First-principles data

Compound, Space group, Case, Method, Remark, Total-energy difference E − E_Cm [meV per atom]
SnSi₂, P6/mmm, -, GGA-PBE, doubtful: it includes the strain energy of another functional's geometry, 271.6
CuZr, Cmcm, -, GGA-PBE, doubtful: it includes the strain energy of another functional's geometry, 4.99
AuIn, R3̄m, -, PET-OMAD-S (machine-learned potential), doubtful: it relaxed to a cell whose proportions differ from the given one's by over 8%, -28.94
β-silicon carbide, -, -, GFN1-xTB (tight binding), -, -175.4
zinc-blende Si₀.₅Ge₀.₅, -, -, optB88-vdW, -, 10.05
ordered Mg₀.₅Zn₀.₅O, P3m1, -, LDA, doubtful: it includes the strain energy of another functional's geometry, 1.39
4H-zinc(II) sulfide, -, initially P63mc, LDA, doubtful: it includes the strain energy of another functional's geometry, 0.39
2H-germanium carbide, -, -, GGA-PBE, -, -330.8
SnGe, F-43m, -, SCAN, doubtful: it includes the strain energy of another functional's geometry, -45.21
SiSn, P63mc, -, GGA-PBE, -, 36.74
CoAl, R-3m, -, LDA, doubtful, 152.6
PbSnS₂, R3̄m, -, rev-vdW-DF2, -, 0.39